| Crystal | Symmetry | Method | Result |
|---|---|---|---|
| ScZrF6 | Fm-3m, #225 | DFT-r2SCAN | mean Bader atomic volume of scandium 8.8 Å^3; mean Bader atomic volume of zirconium 11.8 Å^3; mean Bader atomic volume of fluorine 17.1 Å^3 |
| FeInVF6 | C2, #5 | r2SCAN+U | mean Bader atomic volume of iron 10.1 Å^3; mean Bader atomic volume of indium 30.7 Å^3; mean Bader atomic volume of vanadium 7.9 Å^3; mean Bader atomic volume of fluorine 16.0 Å^3 |
| C11H17Br2N3Zn | P-1, #2 | r2SCAN+rVV10 | mean Bader atomic volume of nitrogen 11.9 Å^3; mean Bader atomic volume of hydrogen 6.4 Å^3; mean Bader atomic volume of zinc 11.6 Å^3; mean Bader atomic volume of carbon 9.3 Å^3; mean Bader atomic volume of bromine 39.3 Å^3 |
| Fr3RbF4 | Cmmm, #65 | DFT-r2SCAN | mean Bader atomic volume of francium 39.6 Å^3; mean Bader atomic volume of rubidium 28.1 Å^3; mean Bader atomic volume of fluorine 18.4 Å^3 |
| BaLaZnRuO6 | P1, #1 | DFT-r2SCAN | mean Bader atomic volume of barium 20.2 Å^3; mean Bader atomic volume of lanthanum 18.3 Å^3; mean Bader atomic volume of zinc 8.4 Å^3; mean Bader atomic volume of ruthenium 9.7 Å^3; mean Bader atomic volume of oxygen 11.9 Å^3 |
| Ta3Mo5 | P2/m, #10 | DFT-r2SCAN | mean Bader atomic volume of tantalum 15.5 Å^3; mean Bader atomic volume of molybdenum 17.0 Å^3 |
| VMoIrSi | F-43m, #216 | DFT-r2SCAN | mean Bader atomic volume of vanadium 8.9 Å^3; mean Bader atomic volume of molybdenum 14.6 Å^3; mean Bader atomic volume of iridium 18.9 Å^3; mean Bader atomic volume of silicon 11.5 Å^3 |
| HfCrRh14 | P4/mmm | DFT-r2SCAN | mean Bader atomic volume of hafnium 11.3 Å^3; mean Bader atomic volume of chromium 9.9 Å^3; mean Bader atomic volume of rhodium 14.5 Å^3 |
| Zn2Si2AsP3 | C2, #5 | DFT-r2SCAN | mean Bader atomic volume of zinc 14.5 Å^3; mean Bader atomic volume of silicon 9.7 Å^3; mean Bader atomic volume of arsenic 27.7 Å^3; mean Bader atomic volume of phosphorus 26.6 Å^3 |
| ZrNiAs | P6_3/mmc, #194 | DFT-r2SCAN | mean Bader atomic volume of zirconium 13.7 Å^3; mean Bader atomic volume of nickel 13.6 Å^3; mean Bader atomic volume of arsenic 20.4 Å^3 |
| CsKAsP2 | Fmmm | r2SCAN+rVV10 | mean Bader atomic volume of cesium 37.9 Å^3; mean Bader atomic volume of potassium 22.3 Å^3; mean Bader atomic volume of arsenic 36.1 Å^3; mean Bader atomic volume of phosphorus 29.9 Å^3 |
| Sc8C5 | C2/m | DFT-r2SCAN | mean Bader atomic volume of scandium 13.9 Å^3; mean Bader atomic volume of carbon 20.1 Å^3 |
| TaCoRuIn | F-43m, #216 | DFT-r2SCAN | mean Bader atomic volume of tantalum 14.2 Å^3; mean Bader atomic volume of cobalt 13.3 Å^3; mean Bader atomic volume of ruthenium 18.6 Å^3; mean Bader atomic volume of indium 15.1 Å^3 |
| Sc4RhPd2Zn | R-3m | DFT-r2SCAN | mean Bader atomic volume of scandium 11.0 Å^3; mean Bader atomic volume of rhodium 25.3 Å^3; mean Bader atomic volume of palladium 25.5 Å^3; mean Bader atomic volume of zinc 21.5 Å^3 |
| Sr8InGa2 | Imm2, #44 | DFT-r2SCAN | mean Bader atomic volume of strontium 27.9 Å^3; mean Bader atomic volume of indium 70.9 Å^3; mean Bader atomic volume of gallium 68.8 Å^3 |
| C8H6N2S6 | P2_1/c, #14 | r2SCAN+rVV10 | mean Bader atomic volume of carbon 9.2 Å^3; mean Bader atomic volume of hydrogen 6.2 Å^3; mean Bader atomic volume of nitrogen 10.4 Å^3; mean Bader atomic volume of sulfur 26.6 Å^3 |
| Mg2Cu3Ga4 | Fmmm, #69 | DFT-r2SCAN | mean Bader atomic volume of magnesium 6.3 Å^3; mean Bader atomic volume of copper 16.0 Å^3; mean Bader atomic volume of gallium 19.5 Å^3 |
| FeRhIrGa | F-43m | DFT-r2SCAN | mean Bader atomic volume of iron 9.6 Å^3; mean Bader atomic volume of rhodium 15.7 Å^3; mean Bader atomic volume of iridium 18.6 Å^3; mean Bader atomic volume of gallium 10.4 Å^3 |
| iron(II) pyrophosphate (Fe2P2O7) | P-1, #2 | r2SCAN+U | mean Bader atomic volume of iron 10.5 Å^3; mean Bader atomic volume of phosphorus 2.7 Å^3; mean Bader atomic volume of oxygen 13.9 Å^3 |
| Y2FeAlC | P4/mmm, #123 | DFT-r2SCAN | mean Bader atomic volume of yttrium 15.9 Å^3; mean Bader atomic volume of iron 17.2 Å^3; mean Bader atomic volume of aluminum 30.4 Å^3; mean Bader atomic volume of carbon 14.6 Å^3 |
| Nb6PtSb | Pm-3, #200 | DFT-r2SCAN | mean Bader atomic volume of niobium 16.1 Å^3; mean Bader atomic volume of platinum 23.3 Å^3; mean Bader atomic volume of antimony 23.0 Å^3 |
| Zr2NiGe | P2_1/m, #11 | DFT-r2SCAN | mean Bader atomic volume of zirconium 15.2 Å^3; mean Bader atomic volume of nickel 18.9 Å^3; mean Bader atomic volume of germanium 22.3 Å^3 |
| Nb3Au | Pm-3n | DFT-r2SCAN | mean Bader atomic volume of niobium 16.1 Å^3; mean Bader atomic volume of gold 22.7 Å^3 |
| Y8SnGe5 | I-4, #82 | DFT-r2SCAN | mean Bader atomic volume of yttrium 17.3 Å^3; mean Bader atomic volume of tin 39.9 Å^3; mean Bader atomic volume of germanium 35.5 Å^3 |
| Sr2AgAu | P2_1/m, #11 | DFT-r2SCAN | mean Bader atomic volume of strontium 22.2 Å^3; mean Bader atomic volume of silver 37.0 Å^3; mean Bader atomic volume of gold 40.2 Å^3 |
| Y4Rh3Pd | P4/mmm | DFT-r2SCAN | mean Bader atomic volume of yttrium 14.8 Å^3; mean Bader atomic volume of rhodium 26.0 Å^3; mean Bader atomic volume of palladium 25.1 Å^3 |
| Na3Cd2PaS6 | C2/m, #12 | DFT-r2SCAN | mean Bader atomic volume of sodium 9.2 Å^3; mean Bader atomic volume of cadmium 16.7 Å^3; mean Bader atomic volume of protactinium 18.4 Å^3; mean Bader atomic volume of sulfur 30.4 Å^3 |
| BaNd2Ti3O10 | Cmcm, #63 | DFT-r2SCAN | mean Bader atomic volume of barium 25.0 Å^3; mean Bader atomic volume of neodymium 15.7 Å^3; mean Bader atomic volume of titanium 6.9 Å^3; mean Bader atomic volume of oxygen 13.3 Å^3 |
| AgZnPS4 | Pna2_1, #33 | DFT-r2SCAN | mean Bader atomic volume of silver 21.2 Å^3; mean Bader atomic volume of zinc 13.2 Å^3; mean Bader atomic volume of phosphorus 10.7 Å^3; mean Bader atomic volume of sulfur 25.4 Å^3 |
| SrPt2AlGe | P4/nmm, #129 | DFT-r2SCAN | mean Bader atomic volume of strontium 17.5 Å^3; mean Bader atomic volume of platinum 28.1 Å^3; mean Bader atomic volume of aluminum 7.8 Å^3; mean Bader atomic volume of germanium 16.6 Å^3 |
| SrIn7Sn4 | P-1, #2 | DFT-r2SCAN | mean Bader atomic volume of strontium 21.4 Å^3; mean Bader atomic volume of indium 27.7 Å^3; mean Bader atomic volume of tin 31.4 Å^3 |
| AgBi3O6 | P2/m | DFT-r2SCAN | mean Bader atomic volume of silver 17.3 Å^3; mean Bader atomic volume of bismuth 18.2 Å^3; mean Bader atomic volume of oxygen 13.5 Å^3 |